Simulation summary

compound  symmetry  method  rigidity modulus [GPa]  elastic modulus [GPa]
PtBeSi  Pnma  r²SCAN  46  126